Calculated properties

- amorphous SiO2 with 4.1 OH per nm², trichloro(cyclopentadienyl)hafnium adsorbed on a full inhibitor layer of (dimethylamino)trimethylsilane (bound by SiMe3(NMe2) + H* → SiC3H9* + C2H7N; 2.8 per nm²), less one molecule per cell,, 1.45 nm² cell: transition-state theory on optB88-vdW//r2SCAN+rVV10 (remark: not checked against measurements; one patch of a glass that a learned potential made; the slab has a lower form; with estimated vibrations) activation energy for molecular desorption from the Arrhenius equation at 250 °C 0.85 eV, log10(k$_{des}$/s⁻¹) for molecular desorption at 150 °C 7.6, log10(k$_{des}$/s⁻¹) for molecular desorption at 250 °C 9.5, log10(k$_{des}$/s⁻¹) for molecular desorption at 350 °C 10.8
- bare Mo(110), (diisopropylamino)silane adsorbed on a full inhibitor layer of aniline (bound by aniline → C6H6N* + ½ H2; 2.6 per nm²), 1.54 nm² cell: transition-state theory on r2SCAN+rVV10 (remark: not checked against measurements; with estimated vibrations) activation energy for molecular desorption from the Arrhenius equation at 250 °C 0.48 eV, log10(ν$_{des}$ / s⁻¹) for desorption of the intact molecule at 250 °C 17.7, log10(k$_{des}$/s⁻¹) for molecular desorption at 150 °C 11.9, log10(k$_{des}$/s⁻¹) for molecular desorption at 250 °C 13.0
- clean Ru(0001), isopropoxodimethylaluminium adsorbed on a full inhibitor layer of acetic acid (bound by AcOH → C2H3O2* + ½ H2; 7.6 per nm²), less one molecule per cell,, surface cell area 1.57 nm²: transition-state theory on rev-vdW-DF2//r2SCAN+rVV10 (remark: not checked against measurements; the inhibitors move aside, over an unknown barrier; with estimated vibrations) activation energy for molecular desorption from the Arrhenius equation at 250 °C 0.73 eV, log10(k$_{des}$/s⁻¹) for molecular desorption at 150 °C 10.9, log10(k$_{des}$/s⁻¹) for molecular desorption at 250 °C 12.6
- clean W(110), HfCl4 adsorbed on a full inhibitor layer of trimethylamine (bound by NMe3 → C3H8N* + ½ H2; 3.4 per nm²), less one molecule per cell,, surface cell area 1.48 nm²: transition-state theory on r2SCAN+rVV10 (remark: not checked against measurements; with estimated vibrations) activation energy for molecular desorption from the Arrhenius equation at 250 °C 0.45 eV, log10(ν$_{des}$ / s⁻¹) for desorption of the intact molecule at 250 °C 16.5, log10(k$_{des}$/s⁻¹) for molecular desorption at 150 °C 11.1, log10(k$_{des}$/s⁻¹) for molecular desorption at 250 °C 12.2, log10(k$_{des}$/s⁻¹) for molecular desorption at 350 °C 12.9
- amorphous Al2O3 with 7.2 OH per nm², pivalic acid adsorbed, 1.11 nm² cell: transition-state theory on ωB97M-V//r2SCAN+rVV10 (remark: not checked against measurements; includes a surface proton's move; one patch of a glass that a learned potential made; the slab has a lower form) activation energy for molecular desorption from the Arrhenius equation at 250 °C 1.48 eV, log10(k$_{des}$/s⁻¹) for molecular desorption at 150 °C 0.9, log10(k$_{des}$/s⁻¹) for molecular desorption at 250 °C 4.3, log10(k$_{des}$/s⁻¹) for molecular desorption at 350 °C 6.6, log10(k$_{des}$/s⁻¹) for molecular desorption at 450 °C 8.2
- a-HfO$_{2}$ (6.7 OH/nm²), (cyclopentadienyl)tris(dimethylamido)hafnium adsorbed on a full inhibitor layer of (dimethylamino)trimethylsilane (bound by SiMe3(NMe2) + H* → SiC3H9* + C2H7N; 2.5 per nm²), less one molecule per cell,, surface cell area 1.19 nm²: transition-state theory on r2SCAN+rVV10 (remark: not checked against measurements; one patch of a glass that a learned potential made; with estimated vibrations) activation energy for molecular desorption from the Arrhenius equation at 250 °C 1.02 eV, log10(ν$_{des}$ / s⁻¹) for desorption of the intact molecule at 250 °C 19.1, log10(k$_{des}$/s⁻¹) for molecular desorption at 150 °C 6.9, log10(k$_{des}$/s⁻¹) for molecular desorption at 250 °C 9.3, log10(k$_{des}$/s⁻¹) for molecular desorption at 350 °C 10.8
- amorphous Si3N4 with 4.3 NH2 and 4.3 NH per nm², iodoethane adsorbed, 1.16 nm² cell: transition-state theory on r2SCAN+rVV10 (remark: not checked against measurements; one patch of a glass that a learned potential made; the slab has a lower form) activation energy for molecular desorption from the Arrhenius equation at 250 °C 0.49 eV, log10(ν$_{des}$ / s⁻¹) for desorption of the intact molecule at 250 °C 16.4, log10(k$_{des}$/s⁻¹) for molecular desorption at 150 °C 10.5, log10(k$_{des}$/s⁻¹) for molecular desorption at 250 °C 11.7, log10(k$_{des}$/s⁻¹) for molecular desorption at 350 °C 12.4, log10(k$_{des}$/s⁻¹) for molecular desorption at 450 °C 12.9